crystal & system & functional & occupied surface-state level above the bulk VBM [eV] & mean tensile surface stress (τ11 + τ22)/2 [N/m] \\
\hline
B1 cesium fluoride & (210) slab, CsF-terminated, with CsF beneath & r2SCAN meta-GGA & 0.15 & 0.2 \\